Computed values

We ran optB88-vdW on HfO2 (space group P42/nmc) and found that its computed E_gap is 4.58 eV. In experiments on HfO2 (phase not stated), the band gap is 5.8 eV (approximate).
When the MnCu₅(0 0 1) surface (space group P2/m) (6.3 Å film) is calculated with PBE, the density of states within about 0.2 eV of the Fermi energy is 0.474 states/eV per atom, the spin polarization around the Fermi energy is -20.49 % and the maximum local spin moment is 3.373 Bohr magnetons.
When the FeB-type titanium monosilicide(1 0 0) surface (12.9 Å film) is calculated with PET-OMAD-S (machine-learned potential), the surface energy γ is 2.49 J m-2.
We ran r2SCAN on the zinc-blende aluminum monophosphide(1 1 0) surface (space group F4̄3m) (7.7 Å film) and found that its computed E_gap is 1.74 eV. In the lab, bulk AlP (F-43m) shows a band gap of 2.45 eV (300 K).
We ran PBE+D3(BJ) on a C dopant on a N site (C(N)) in AlIn₃NSb₃ (space group R3m) (under +1.2% of biaxial strain in the (0001) plane (on the ordered crystal's own axes), 1 in 4) (remark: doubtful: it includes the strain energy of another functional's geometry) and found that its substitutional energy is 1.69 eV.
When TaNbP₂ (space group Pc) is calculated with PBEsol, the formation energy from the elements is -1.06 eV/atom.
When the (10-10) surface of hcp Tc (space group P63/mmc) (9.4 Å film) is calculated with r2SCAN, the E_vac − E_F is 4.46 eV. In experiments on Tc (P63/mmc), the work function is 4.88 eV (polycrystal).
We ran PBE on the BiYO₃(112̄0) surface (space group P3m1) (5.6 Å film) and found that its ionization energy is 4.22 eV.
We ran r2SCAN on a two-dimensional structure of MoSeTe (space group P3̄m1) (2 layers) and found that its electron affinity χ is 4.46 eV.
When a Ge dopant on a Si site (Ge(Si)) in CsCl-type ruthenium monosilicide (1 in 16) is calculated with PW91, the density of states within about 0.4 eV of the Fermi energy is 0.154 states/eV per atom.
When a neutral Hf vacancy (site 4 of 4) in Hf4ZrNbN6 (space group P3m1) (36-atom cell) is calculated with r2SCAN, the density of states within about 0.4 eV of the Fermi energy is 0.239 states/eV per atom.
We ran PBEsol on the WMo(0 0 1) surface (space group Imma) (13.3 Å film) and found that its density of states within about 0.2 eV of the Fermi energy is 0.675 states/eV per atom.